When an O atom (bonded to 1 In, 1 Ga and 2 Zn; 2.81 Å from the defect) at an O vacancy holding one H (charge +1; as H on metal; the missing O was bonded to 1 In, 2 Ga and 1 Zn; nearest metals Ga at 2.0 Å, Ga at 2.0 Å, Zn at 2.1 Å, In at 2.4 Å and Zn at 3.7 Å) in reduced-density amorphous InGaZnO4 (ρ = 5.24 g cm⁻³) is calculated with LAK on r2SCAN geometries (remark: such values missed their lab check; a learned potential made the glass; the structure isn't a minimum in HSE06), the C_Q (e²qQ/h) of ¹⁷O is -3.19 MHz.